Calculated properties

When the reaction Rh(EtCp)(chd)* + H* → Rh(chd)* + EtCpH* on Rh(111) (EtCpH: 1-ethylcyclopentadiene, chd: 1,3-cyclohexadiene) is calculated with harmonic transition-state theory on optB88-vdW//rev-vdW-DF2 (remark: the same calculation in rev-vdW-DF2 missed its lab check on barriers; the path may rise further; only an estimate, as no saddle converged), the base-10 logarithm of the per-site forward rate constant in s⁻¹ at 200 °C and unit coverages is 5.6, the base-10 logarithm of the per-site forward rate constant in s⁻¹ at 300 °C and unit coverages is 6.9, the base-10 logarithm of the per-site forward rate constant in s⁻¹ at 400 °C and unit coverages is 7.7 and the log₁₀(k_−1/s⁻¹), reverse step, per site with θ = 1 for each reacting adsorbate, T = 300 °C is -5.3.
When breakdown of SiFCH$_{3}$ already adsorbed on molybdenum (110) into CH$_{3}$* and SiF* is calculated with harmonic transition-state theory on r2SCAN+rVV10//rev-vdW-DF2 (remark: the same calculation in rev-vdW-DF2 missed its lab check on barriers), the lg(k$_{fwd}$/s⁻¹) at 200 °C is 10.0, the lg(k$_{fwd}$/s⁻¹) at 300 °C is 10.5, the lg(k$_{fwd}$/s⁻¹) at 400 °C is 10.9 and the log₁₀(k_−1/s⁻¹), reverse step, per site with θ = 1 for each reacting adsorbate, T = 300 °C is 3.0.
When the reaction TiH(NH2)Cl* → TiH(NH2)* + Cl* on N/Ti-terminated TiN(100) is calculated with harmonic transition-state theory on r2SCAN+rVV10//rev-vdW-DF2 (remark: the same calculation in rev-vdW-DF2 missed its lab check on barriers), the lg(k$_{fwd}$/s⁻¹) at 200 °C is -0.2, the lg(k$_{fwd}$/s⁻¹) at 300 °C is 2.0, the lg(k$_{fwd}$/s⁻¹) at 400 °C is 3.6 and the log₁₀(k_−1/s⁻¹), reverse step, per site with θ = 1 for each reacting adsorbate, T = 300 °C is 10.6.
We ran harmonic transition-state theory on RPBE//rev-vdW-DF2 on the elementary step SiI$_{4}$* → SiI$_{3}$* + I* at the Ni/Si-terminated (111) surface of NiSi (remark: the saddle is mainly another motion than the bond's breaking; the reactant is unbound in this method, so this means little) and found that its lg(k$_{fwd}$/s⁻¹) at 200 °C is 11.8, its lg(k$_{fwd}$/s⁻¹) at 300 °C is 12.0 and its lg(k$_{fwd}$/s⁻¹) at 400 °C is 12.1.
We ran harmonic transition-state theory on optB88-vdW//rev-vdW-DF2 on Al(CH$_{3}$)$_{2}$I* → Al(CH$_{3}$)I* + CH$_{3}$* on Al-terminated Al$_{3}$Ta(110) (remark: the same calculation in rev-vdW-DF2 missed its lab check on barriers; no saddle was found on the path) and found that its lg(k$_{fwd}$/s⁻¹) at 200 °C is 12.3, its lg(k$_{fwd}$/s⁻¹) at 300 °C is 12.7, its lg(k$_{fwd}$/s⁻¹) at 400 °C is 13.1, its log₁₀(k_−1/s⁻¹), reverse step, per site with θ = 1 for each reacting adsorbate, T = 300 °C is 13.1 and its log10 of the fraction of gas-phase collisions with the surface that lead to reaction at 300 °C is 0.0.
When Ta(NH$_{3}$)F$_{5}$* → Ta(NH$_{3}$)F$_{4}$* + F* on the N-terminated ε-TaN(10$\bar{1}$1) surface is calculated with harmonic transition-state theory on RPBE//rev-vdW-DF2, the lg(k$_{fwd}$/s⁻¹) at 200 °C is 11.1, the lg(k$_{fwd}$/s⁻¹) at 300 °C is 11.4, the lg(k$_{fwd}$/s⁻¹) at 400 °C is 11.6 and the log₁₀(k_−1/s⁻¹), reverse step, per site with θ = 1 for each reacting adsorbate, T = 300 °C is 1.2.
We ran harmonic transition-state theory on RPBE//rev-vdW-DF2 on the reaction CH2C(CH2)CO* → CH2CCH2* + CO* on Ru(0001) and found that its lg(k$_{fwd}$/s⁻¹) at 200 °C is 12.0, its lg(k$_{fwd}$/s⁻¹) at 300 °C is 12.4, its lg(k$_{fwd}$/s⁻¹) at 400 °C is 12.6 and its log₁₀(k_−1/s⁻¹), reverse step, per site with θ = 1 for each reacting adsorbate, T = 300 °C is 3.4.
We ran harmonic transition-state theory on optB88-vdW//rev-vdW-DF2 on the step TiHF$_{3}$* + H* → TiF$_{3}$* + H$_{2}$* on the Al-terminated γ-TiAl(110) surface (remark: the same calculation in rev-vdW-DF2 missed its lab check on barriers; the saddle is only one stage's, and another may be higher; DFT didn't follow the whole path) and found that its base-10 logarithm of the per-site forward rate constant in s⁻¹ at 200 °C and unit coverages is -0.7, its base-10 logarithm of the per-site forward rate constant in s⁻¹ at 300 °C and unit coverages is 1.8, its base-10 logarithm of the per-site forward rate constant in s⁻¹ at 400 °C and unit coverages is 3.6 and its log₁₀(k_−1/s⁻¹), reverse step, per site with θ = 1 for each reacting adsorbate, T = 300 °C is 8.2.
We ran harmonic transition-state theory on r2SCAN+rVV10//rev-vdW-DF2 on the elementary step CH$_{3}$N* → CH$_{3}$* + N* at the Co/Si-terminated (110) surface of CoSi$_{2}$ (remark: the same calculation in rev-vdW-DF2 missed its lab check on barriers) and found that its lg(k$_{fwd}$/s⁻¹) at 200 °C is -13.3, its lg(k$_{fwd}$/s⁻¹) at 300 °C is -8.7, its lg(k$_{fwd}$/s⁻¹) at 400 °C is -5.5 and its log₁₀(k_−1/s⁻¹), reverse step, per site with θ = 1 for each reacting adsorbate, T = 300 °C is -5.1.
We ran harmonic transition-state theory on rev-vdW-DF2 on CH$_{2}$NH$_{2}$(ads) → CH$_{2}$NH(ads) + H(ads) on Si-terminated TaSi$_{2}$(10$\bar{1}$2) (remark: this method missed its lab check on barriers) and found that its lg(k$_{fwd}$/s⁻¹) at 200 °C is 2.2, its lg(k$_{fwd}$/s⁻¹) at 300 °C is 4.1 and its lg(k$_{fwd}$/s⁻¹) at 400 °C is 5.5.
When *TiBr4 + *AlCl3 → *AlBrCl3 + *TiBr3 on Al-terminated Al3Ti(110) is calculated with harmonic transition-state theory on optB88-vdW//rev-vdW-DF2 (remark: the same calculation in rev-vdW-DF2 missed its lab check on barriers; the program warned about an electronic state; close to its periodic image, so may depend on the cell's size), the base-10 logarithm of the per-site forward rate constant in s⁻¹ at 200 °C and unit coverages is 2.4, the base-10 logarithm of the per-site forward rate constant in s⁻¹ at 300 °C and unit coverages is 4.3, the base-10 logarithm of the per-site forward rate constant in s⁻¹ at 400 °C and unit coverages is 5.6 and the log₁₀(k_−1/s⁻¹), reverse step, per site with θ = 1 for each reacting adsorbate, T = 300 °C is 10.6.
When the reaction MoF6* → MoF5* + F* on Si-terminated hexagonal MoSi2(10-11) is calculated with harmonic transition-state theory on rev-vdW-DF2 (remark: this method missed its lab check on barriers; the surface itself rearranges), the lg(k$_{fwd}$/s⁻¹) at 200 °C is 6.4, the lg(k$_{fwd}$/s⁻¹) at 300 °C is 7.3, the lg(k$_{fwd}$/s⁻¹) at 400 °C is 8.0, the log₁₀(k_−1/s⁻¹), reverse step, per site with θ = 1 for each reacting adsorbate, T = 300 °C is 0.7 and the log10 of the fraction of gas-phase collisions with the surface that lead to reaction at 300 °C is 0.0.
We ran harmonic transition-state theory on optB88-vdW//rev-vdW-DF2 on MoNBr* → MoN* + Br* on the Mo/N-terminated β-Mo$_{2}$N(001) surface (remark: the same calculation in rev-vdW-DF2 missed its lab check on barriers; the saddle has no imaginary mode on a rigid slab) and found that its lg(k$_{fwd}$/s⁻¹) at 200 °C is 5.8, its lg(k$_{fwd}$/s⁻¹) at 300 °C is 7.0, its lg(k$_{fwd}$/s⁻¹) at 400 °C is 7.8 and its log₁₀(k_−1/s⁻¹), reverse step, per site with θ = 1 for each reacting adsorbate, T = 300 °C is 10.3.
We ran harmonic transition-state theory on rev-vdW-DF2 on the reaction BCl3* → BCl2* + Cl* on Ir(111) (remark: this method missed its lab check on barriers) and found that its lg(k$_{fwd}$/s⁻¹) at 200 °C is 11.9, its lg(k$_{fwd}$/s⁻¹) at 300 °C is 12.1, its lg(k$_{fwd}$/s⁻¹) at 400 °C is 12.2, its log₁₀(k_−1/s⁻¹), reverse step, per site with θ = 1 for each reacting adsorbate, T = 300 °C is 7.1 and its log10 of the fraction of gas-phase collisions with the surface that lead to reaction at 300 °C is 0.0.
We ran harmonic transition-state theory on r2SCAN+rVV10//rev-vdW-DF2 on the elementary step CNH$_{2}$* → CNH* + H* at the Co/Si-terminated (100) surface of CoSi (remark: the same calculation in rev-vdW-DF2 missed its lab check on barriers; the slab's lower magnetic state isn't used) and found that its lg(k$_{fwd}$/s⁻¹) at 200 °C is 6.2, its lg(k$_{fwd}$/s⁻¹) at 300 °C is 7.5, its lg(k$_{fwd}$/s⁻¹) at 400 °C is 8.3 and its log₁₀(k_−1/s⁻¹), reverse step, per site with θ = 1 for each reacting adsorbate, T = 300 °C is 2.8.
When the reaction CHCCHCCH* → CHCCH* + CHC* on Si-terminated PtSi(011) (axes b < a < c) is calculated with harmonic transition-state theory on optB88-vdW//rev-vdW-DF2 (remark: the same calculation in rev-vdW-DF2 missed its lab check on barriers; a much lower path may exist), the lg(k$_{fwd}$/s⁻¹) at 200 °C is -9.4, the lg(k$_{fwd}$/s⁻¹) at 300 °C is -5.4, the lg(k$_{fwd}$/s⁻¹) at 400 °C is -2.5 and the log₁₀(k_−1/s⁻¹), reverse step, per site with θ = 1 for each reacting adsorbate, T = 300 °C is -3.8.
When the reaction Me-amd* → CH3NC(CH3)NCH2* + H* on Al-terminated RuAl(100) (Me-amd: N,N'-dimethylacetamidinate) is calculated with harmonic transition-state theory on r2SCAN+rVV10//rev-vdW-DF2 (remark: the same calculation in rev-vdW-DF2 missed its lab check on barriers), the lg(k$_{fwd}$/s⁻¹) at 200 °C is -3.6, the lg(k$_{fwd}$/s⁻¹) at 300 °C is -0.9, the lg(k$_{fwd}$/s⁻¹) at 400 °C is 1.1 and the log₁₀(k_−1/s⁻¹), reverse step, per site with θ = 1 for each reacting adsorbate, T = 300 °C is 4.6.
We ran harmonic transition-state theory on r2SCAN+rVV10//rev-vdW-DF2 on the reaction CuCl* + Al* → AlCl* + Cu* on Al-terminated θ-CuAl2(001) (remark: the same calculation in rev-vdW-DF2 missed its lab check on barriers; the saddle is only one stage's, and another may be higher; DFT didn't follow the whole path) and found that its base-10 logarithm of the per-site forward rate constant in s⁻¹ at 200 °C and unit coverages is 6.6, its base-10 logarithm of the per-site forward rate constant in s⁻¹ at 300 °C and unit coverages is 7.7 and its base-10 logarithm of the per-site forward rate constant in s⁻¹ at 400 °C and unit coverages is 8.5.
We ran harmonic transition-state theory on r2SCAN+rVV10//rev-vdW-DF2 on CHC* → CH* + C* on Ru/Si-terminated RuSi(110) (CsCl structure) (remark: the same calculation in rev-vdW-DF2 missed its lab check on barriers; a much lower path may exist) and found that its lg(k$_{fwd}$/s⁻¹) at 200 °C is -3.4, its lg(k$_{fwd}$/s⁻¹) at 300 °C is -0.6, its lg(k$_{fwd}$/s⁻¹) at 400 °C is 1.4 and its log₁₀(k_−1/s⁻¹), reverse step, per site with θ = 1 for each reacting adsorbate, T = 300 °C is 3.7.
When the reaction SiIN(CH3)2* → N(CH3)2* + SiI* on Si-terminated C54-TiSi2(111) is calculated with harmonic transition-state theory on RPBE//rev-vdW-DF2, the lg(k$_{fwd}$/s⁻¹) at 200 °C is 7.0, the lg(k$_{fwd}$/s⁻¹) at 300 °C is 8.0 and the lg(k$_{fwd}$/s⁻¹) at 400 °C is 8.7.
We ran harmonic transition-state theory on RPBE//rev-vdW-DF2 on the fragmentation of surface-bound SiCl$_{3}$N(C(CH$_{3}$)(NCH$_{3}$))(CH$_{3}$) into SiCl$_{3}$ and N,N'-dimethylacetamidinate (Me-amd) adsorbates on IrSi(011) with silicon termination (lattice constants b < a < c) (Me-amd: N,N'-dimethylacetamidinate) (remark: a lower, chelated state may have been missed; only an estimate, as no saddle converged; the reactant is unbound in this method, so this means little) and found that its lg(k$_{fwd}$/s⁻¹) at 200 °C is 3.4, its lg(k$_{fwd}$/s⁻¹) at 300 °C is 5.1 and its lg(k$_{fwd}$/s⁻¹) at 400 °C is 6.3.
When the reaction CoCp(CO)2* → CoCp(CO)* + CO* on Co(0001) is calculated with harmonic transition-state theory on optB88-vdW//rev-vdW-DF2 (remark: the same calculation in rev-vdW-DF2 missed its lab check on barriers), the lg(k$_{fwd}$/s⁻¹) at 200 °C is 11.7, the lg(k$_{fwd}$/s⁻¹) at 300 °C is 12.0, the lg(k$_{fwd}$/s⁻¹) at 400 °C is 12.1, the log₁₀(k_−1/s⁻¹), reverse step, per site with θ = 1 for each reacting adsorbate, T = 300 °C is 7.7 and the log10 of the fraction of gas-phase collisions with the surface that lead to reaction at 300 °C is 0.0.
We ran harmonic transition-state theory on rev-vdW-DF2 on the adsorbed-state conversion of Hf(NH$_{3}$)I$_{3}$ into Hf(NH$_{2}$)(HI)I$_{2}$ on (100)-oriented HfN with hafnium/nitrogen surface termination (remark: this method missed its lab check on barriers; the program warned about an electronic state) and found that its lg(k$_{fwd}$/s⁻¹) at 200 °C is -2.2, its lg(k$_{fwd}$/s⁻¹) at 300 °C is 0.5, its lg(k$_{fwd}$/s⁻¹) at 400 °C is 2.4 and its log10 of the reverse rate constant in s⁻¹ at 300 °C is 6.7.
When the reaction W(OH)F4* + H* → WF4* + H2O* on Si-terminated tetragonal WSi2(112) is calculated with harmonic transition-state theory on RPBE//rev-vdW-DF2 (remark: only an estimate, as no saddle converged), the base-10 logarithm of the per-site forward rate constant in s⁻¹ at 200 °C and unit coverages is -4.3, the base-10 logarithm of the per-site forward rate constant in s⁻¹ at 300 °C and unit coverages is -0.9, the base-10 logarithm of the per-site forward rate constant in s⁻¹ at 400 °C and unit coverages is 1.5 and the log₁₀(k_−1/s⁻¹), reverse step, per site with θ = 1 for each reacting adsorbate, T = 300 °C is 6.7.
We ran harmonic transition-state theory on r2SCAN+rVV10//rev-vdW-DF2 on the surface step [AlH$_{2}$(Me-amd)]_ads → [AlH$_{2}$]_ads + [Me-amd]_ads on the Ni(111) facet (Me-amd: N,N'-dimethylacetamidinate) (remark: the same calculation in rev-vdW-DF2 missed its lab check on barriers; a reactant or product has no intact minimum; further bonds break past the saddle) and found that its lg(k$_{fwd}$/s⁻¹) at 200 °C is 3.4, its lg(k$_{fwd}$/s⁻¹) at 300 °C is 5.1, its lg(k$_{fwd}$/s⁻¹) at 400 °C is 6.3 and its log10 of the fraction of gas-phase collisions with the surface that lead to reaction at 300 °C is 0.0.
We ran harmonic transition-state theory on rev-vdW-DF2 on Al(CH$_{3}$CH(CH$_{2}$)CH$_{3}$)2(MeC(NMe)2)* dissociation to Al(CH$_{3}$CH(CH$_{2}$)CH$_{3}$)(MeC(NMe)2)* + CH$_{3}$CH(CH$_{2}$)CH$_{3}$* on Al/Ni-terminated NiAl(110) (Me-amd: N,N'-dimethylacetamidinate) (remark: this method missed its lab check on barriers) and found that its lg(k$_{fwd}$/s⁻¹) at 200 °C is 10.6, its lg(k$_{fwd}$/s⁻¹) at 300 °C is 11.1, its lg(k$_{fwd}$/s⁻¹) at 400 °C is 11.4, its log₁₀(k_−1/s⁻¹), reverse step, per site with θ = 1 for each reacting adsorbate, T = 300 °C is 7.3 and its log10 of the fraction of gas-phase collisions with the surface that lead to reaction at 300 °C is 0.0.
When the elementary step NH$_{3}$* + * → NH$_{2}$* + H* on Pt(111) is calculated with harmonic transition-state theory on optB88-vdW//rev-vdW-DF2 (remark: the same calculation in rev-vdW-DF2 missed its lab check on barriers), the lg(k$_{fwd}$/s⁻¹) at 200 °C is -0.3, the lg(k$_{fwd}$/s⁻¹) at 300 °C is 1.9, the lg(k$_{fwd}$/s⁻¹) at 400 °C is 3.5, the log₁₀(k_−1/s⁻¹), reverse step, per site with θ = 1 for each reacting adsorbate, T = 300 °C is 7.5 and the log10 of the fraction of gas-phase collisions with the surface that lead to reaction at 300 °C is -4.0.
When chlorine transfer from adsorbed Al(N(CH$_{3}$)$_{2}$)Cl to the Al/Ir-terminated IrAl(110) surface leaving adsorbed Al(N(CH$_{3}$)$_{2}$) is calculated with harmonic transition-state theory on r2SCAN+rVV10//rev-vdW-DF2 (remark: the same calculation in rev-vdW-DF2 missed its lab check on barriers), the lg(k$_{fwd}$/s⁻¹) at 200 °C is 4.9, the lg(k$_{fwd}$/s⁻¹) at 300 °C is 6.5, the lg(k$_{fwd}$/s⁻¹) at 400 °C is 7.6 and the log₁₀(k_−1/s⁻¹), reverse step, per site with θ = 1 for each reacting adsorbate, T = 300 °C is 10.7.
When the reaction CH2NC* → CH2* + CN* on Cu(111) is calculated with harmonic transition-state theory on rev-vdW-DF2 (remark: this method missed its lab check on barriers), the lg(k$_{fwd}$/s⁻¹) at 200 °C is 0.8, the lg(k$_{fwd}$/s⁻¹) at 300 °C is 2.9, the lg(k$_{fwd}$/s⁻¹) at 400 °C is 4.4 and the log₁₀(k_−1/s⁻¹), reverse step, per site with θ = 1 for each reacting adsorbate, T = 300 °C is 4.2.
We ran harmonic transition-state theory on r2SCAN+rVV10//rev-vdW-DF2 on the elementary step CH$_{3}$CCH* → CH$_{3}$CC* + H* at the Al/Sc-terminated (111) surface of Al$_{3}$Sc (remark: the same calculation in rev-vdW-DF2 missed its lab check on barriers) and found that its lg(k$_{fwd}$/s⁻¹) at 200 °C is -0.8, its lg(k$_{fwd}$/s⁻¹) at 300 °C is 1.7, its lg(k$_{fwd}$/s⁻¹) at 400 °C is 3.4, its log₁₀(k_−1/s⁻¹), reverse step, per site with θ = 1 for each reacting adsorbate, T = 300 °C is 2.8 and its log10 of the fraction of gas-phase collisions with the surface that lead to reaction at 300 °C is 0.0.